RhCu6Au (space group P4/mmm) | DFT (r2SCAN) | shear modulus: 54.1 GPa | elastic modulus (E): 147 GPa | Poisson's ratio: 0.36 | theoretical density: 11.2 g/cm³ | bulk modulus (K): 174 GPa | Ranganathan–Ostoja-Starzewski anisotropy index: 1.5
Sc11Sb3O24 (space group P1) | DFT (r2SCAN) | shear modulus: 86.9 GPa | elastic modulus (E): 225 GPa | Poisson's ratio: 0.30 | theoretical density: 4.77 g/cm³ | bulk modulus (K): 183 GPa | Ranganathan–Ostoja-Starzewski anisotropy index: 0.43
CuMoO4 (cupric molybdate) (space group P-1) | DFT (r2SCAN) | shear modulus: 33.5 GPa | elastic modulus (E): 88.1 GPa | Poisson's ratio: 0.32 | theoretical density: 4.84 g/cm³ | bulk modulus (K): 50.0 GPa | Ranganathan–Ostoja-Starzewski anisotropy index: 3.5; vs experimental value: CuMoO4 (α, P-1): bulk modulus = 67 GPa (second-order Birch-Murnaghan fit, B' fixed at 4, high-pressure powder XRD)
Zr2RuPt3Si4 (space group P-4m2) | DFT (r2SCAN) | shear modulus: 72.4 GPa | elastic modulus (E): 193 GPa | Poisson's ratio: 0.34 | theoretical density: 10.2 g/cm³ | bulk modulus (K): 197 GPa | Ranganathan–Ostoja-Starzewski anisotropy index: 0.43
Mg2Zn3Sn (space group P63/mmc) | DFT (r2SCAN) | shear modulus: 27.0 GPa | elastic modulus (E): 69.7 GPa | Poisson's ratio: 0.29 | theoretical density: 5.21 g/cm³ | bulk modulus (K): 52.1 GPa | Ranganathan–Ostoja-Starzewski anisotropy index: 1.4
C14 Laves phase DyMg2 (space group P63/mmc) | DFT (r2SCAN) | shear modulus: 25.0 GPa | elastic modulus (E): 63.4 GPa | Poisson's ratio: 0.27 | theoretical density: 4.54 g/cm³ | bulk modulus (K): 45.0 GPa | Ranganathan–Ostoja-Starzewski anisotropy index: 0.14
Sc12TiAl3 (space group P4/mmm) | DFT (r2SCAN) | shear modulus: 39.7 GPa | elastic modulus (E): 98.5 GPa | Poisson's ratio: 0.24 | theoretical density: 3.13 g/cm³ | bulk modulus (K): 63.6 GPa | Ranganathan–Ostoja-Starzewski anisotropy index: 0.49
Ba5Ir2O9 (space group P321) | DFT (r2SCAN) | shear modulus: 36.8 GPa | elastic modulus (E): 96.4 GPa | Poisson's ratio: 0.31 | theoretical density: 7.60 g/cm³ | bulk modulus (K): 83.5 GPa | Ranganathan–Ostoja-Starzewski anisotropy index: 0.64
antiperovskite Mn3IrN | DFT (r2SCAN) | shear modulus: 105 GPa | elastic modulus (E): 263 GPa | Poisson's ratio: 0.25 | theoretical density: 10.2 g/cm³ | bulk modulus (K): 174 GPa | Ranganathan–Ostoja-Starzewski anisotropy index: 0.01
CuScHfS4 (space group Imma) | DFT (r2SCAN) | shear modulus: 39.3 GPa | elastic modulus (E): 102 GPa | Poisson's ratio: 0.30 | theoretical density: 4.92 g/cm³ | bulk modulus (K): 85.9 GPa | Ranganathan–Ostoja-Starzewski anisotropy index: 0.27
Co3Ni4Rh (space group C2/m) | DFT (r2SCAN) | shear modulus: 96.5 GPa | elastic modulus (E): 253 GPa | Poisson's ratio: 0.31 | theoretical density: 9.60 g/cm³ | bulk modulus (K): 224 GPa | Ranganathan–Ostoja-Starzewski anisotropy index: 0.37
Zr5Ru4Ir (space group P4/mmm) | DFT (r2SCAN) | shear modulus: 79.6 GPa | elastic modulus (E): 210 GPa | Poisson's ratio: 0.32 | theoretical density: 10 g/cm³ | bulk modulus (K): 195 GPa | Ranganathan–Ostoja-Starzewski anisotropy index: 0.19
tetragonal PdO (space group P42/mmc) | DFT (r2SCAN) | shear modulus: 36.2 GPa | elastic modulus (E): 102 GPa | Poisson's ratio: 0.41 | theoretical density: 8.13 g/cm³ | bulk modulus (K): 172 GPa | Ranganathan–Ostoja-Starzewski anisotropy index: 2.2; vs experimental value: density = 8.31 g/cm³
Ca2Rh2Ge (space group C2/c) | DFT (r2SCAN) | shear modulus: 32.1 GPa | elastic modulus (E): 85.1 GPa | Poisson's ratio: 0.33 | theoretical density: 5.81 g/cm³ | bulk modulus (K): 79.0 GPa | Ranganathan–Ostoja-Starzewski anisotropy index: 0.46
Ba2TiSe4 (space group P21/m) | r2SCAN+rVV10 | shear modulus: 14.2 GPa | elastic modulus (E): 37.1 GPa | Poisson's ratio: 0.30 | theoretical density: 4.89 g/cm³ | bulk modulus (K): 28.8 GPa | Ranganathan–Ostoja-Starzewski anisotropy index: 2.3
Y2V2Co15 (space group R-3m) | DFT (r2SCAN) | shear modulus: 70.8 GPa | elastic modulus (E): 186 GPa | Poisson's ratio: 0.31 | theoretical density: 7.98 g/cm³ | bulk modulus (K): 164 GPa | Ranganathan–Ostoja-Starzewski anisotropy index: 0.11
V4Ru5Zn (space group P4/mmm) | DFT (r2SCAN) | shear modulus: 110 GPa | elastic modulus (E): 286 GPa | Poisson's ratio: 0.30 | theoretical density: 9.61 g/cm³ | bulk modulus (K): 244 GPa | Ranganathan–Ostoja-Starzewski anisotropy index: 0.03
layered perovskite Rb2MgF4 | DFT (r2SCAN) | shear modulus: 22.9 GPa | elastic modulus (E): 59.0 GPa | Poisson's ratio: 0.29 | theoretical density: 3.98 g/cm³ | bulk modulus (K): 47.0 GPa | Ranganathan–Ostoja-Starzewski anisotropy index: 1.1
Pd8InAl2 (space group C2/m) | DFT (r2SCAN) | shear modulus: 47.0 GPa | elastic modulus (E): 129 GPa | Poisson's ratio: 0.37 | theoretical density: 10.2 g/cm³ | bulk modulus (K): 163 GPa | Ranganathan–Ostoja-Starzewski anisotropy index: 1.1
Ba2MgAg3Al4 (space group P-4m2) | DFT (r2SCAN) | shear modulus: 20.0 GPa | elastic modulus (E): 52.9 GPa | Poisson's ratio: 0.33 | theoretical density: 4.97 g/cm³ | bulk modulus (K): 50.6 GPa | Ranganathan–Ostoja-Starzewski anisotropy index: 1.4
CaNiCuGa2 (space group I-4m2) | DFT (r2SCAN) | shear modulus: 20.6 GPa | elastic modulus (E): 56.9 GPa | Poisson's ratio: 0.38 | theoretical density: 5.84 g/cm³ | bulk modulus (K): 80.3 GPa | Ranganathan–Ostoja-Starzewski anisotropy index: 1.4
La5Cu2Al (space group I4/mcm) | DFT (r2SCAN) | shear modulus: 14.2 GPa | elastic modulus (E): 38.2 GPa | Poisson's ratio: 0.34 | theoretical density: 6.17 g/cm³ | bulk modulus (K): 39.9 GPa | Ranganathan–Ostoja-Starzewski anisotropy index: 0.13
MgPdSn (space group F-43m) | DFT (r2SCAN) | shear modulus: 30.7 GPa | elastic modulus (E): 82.5 GPa | Poisson's ratio: 0.34 | theoretical density: 6.63 g/cm³ | bulk modulus (K): 86.9 GPa | Ranganathan–Ostoja-Starzewski anisotropy index: 0.01
Ca2Pd6P3 (space group P-62m) | DFT (r2SCAN) | shear modulus: 43.7 GPa | elastic modulus (E): 117 GPa | Poisson's ratio: 0.34 | theoretical density: 7.12 g/cm³ | bulk modulus (K): 121 GPa | Ranganathan–Ostoja-Starzewski anisotropy index: 0.02